{"formula": "EuO", "sg": "Fm-3m", "case": "(001) slab, 9.9 Å film", "xc": "PBEsol", "surface energy [J m-2]": 0.72}
{"formula": "CuZr2", "sg": "I4/mmm", "case": "(110) slab, 4.5 Å film", "xc": "PBEsol", "surface energy [J m-2]": 1.85}
{"formula": "rock-salt CsBr", "sg": "Fm-3m", "case": "(001) surface, 3.6 Å film", "xc": "revPBE+D3(BJ)", "remark": "doubtful: it includes the strain energy of another functional's geometry", "surface energy [J m-2]": 0.15}
{"formula": "orthorhombic MgSiN2", "case": "(100) slab, 7.9 Å film", "xc": "PBEsol", "surface energy [J m-2]": 2.01}
{"formula": "ordered Sc0.5Al0.5N", "sg": "R-3m", "case": "(10-10) slab, 3.5 Å film", "xc": "PBE", "remark": "doubtful: it includes the strain energy of another functional's geometry", "surface energy [J m-2]": 2.13}
{"formula": "CoFe", "sg": "Imma", "case": "(001) slab, 15.9 Å film", "xc": "PET-OMat-S (machine-learned potential)", "surface energy [J m-2]": 2.27}
{"formula": "L10 PtZn", "sg": "P4/mmm", "case": "(110) surface, 12.2 Å film", "xc": "MACE-MPA-0 (machine-learned potential)", "surface energy [J m-2]": 1.46}
{"formula": "Co2NiSi6", "sg": "I4/mmm", "case": "(100) slab, 3.8 Å film", "xc": "r2SCAN+rVV10", "remark": "doubtful: it includes the strain energy of another functional's geometry", "surface energy [J m-2]": 1.95}
{"formula": "W", "sg": "Im-3m", "case": "(110) slab, 4.5 Å film", "xc": "PBE", "surface energy [J m-2]": 3.19, "lab value": "W (Im-3m): mean surface energy = 2.9 J/m²"}
{"formula": "hexagonal MoSi2", "case": "(11-20) slab, 6.1 Å film", "xc": "PET-OMAD-S (machine-learned potential)", "surface energy [J m-2]": 2.36}
{"formula": "Mg3Cd", "sg": "Pm-3m", "case": "(111) surface, 5.1 Å film", "xc": "MACE-MPA-0 (machine-learned potential)", "surface energy [J m-2]": 0.53}
{"formula": "Si2N2O", "sg": "Cmc21", "case": "(010) surface, 11.1 Å film", "xc": "SCAN", "remark": "doubtful: it includes the strain energy of another functional's geometry", "surface energy [J m-2]": 2.27}